First-principles data

crystal & space group & case & functional & remark & result \\
\hline
tetragonal Y2Pt4Ga3Si & No. 115 & lead incorporated on the silicon sublattice (Pb_Si), 1 out of 4 & r2SCAN+SOC & - & mean density of states in a window of roughly ±0.4 eV centred on EF 0.429 states/eV per atom \\
1T-VS2 & - & silver incorporated on the vanadium sublattice (Ag_V), 1 out of 9 & r2SCAN+D3(BJ) & - & mean density of states in a window of roughly ±0.4 eV centred on EF 0.523 states/eV per atom; spin polarization near the Fermi level 54.53 %; cell spin magnetic moment 7.021 μB; largest single-site spin moment (m_max) 1.141 μB \\
IrGaO4 & I41md & neutral Ir vacancy, 24-atom cell & HSEsol & doubtful: the average over energy may be far from the value at the Fermi level itself, and can even change the other way & mean density of states in a window of roughly ±0.4 eV centred on EF 0.198 states/eV per atom \\
orthorhombic MoNiP & No. 62 & - & HSE06 & - & mean density of states in a window of roughly ±0.4 eV centred on EF 0.511 states/eV per atom \\
rhombohedral LaRh6Se8 & No. 148 & neutral selenium vacancy (V_Se) (3-fold site), supercell size: 30 atoms & HSE06 & - & mean density of states in a window of roughly ±0.4 eV centred on EF 0.294 states/eV per atom \\
tetragonal YC2 & - & niobium incorporated on the yttrium sublattice (Nb_Y), 1 out of 8 & LDA & - & mean density of states in a window of roughly ±0.4 eV centred on EF 0.279 states/eV per atom \\
PdRhSe3 & R-3 & - & r2SCAN+D3(BJ)-ATM & - & mean density of states in a window of roughly ±0.4 eV centred on EF 0.519 states/eV per atom \\
monoclinic SrPtPd2As & No. 12 & - & BEEF-vdW & - & mean density of states in a window of roughly ±0.4 eV centred on EF 0.466 states/eV per atom \\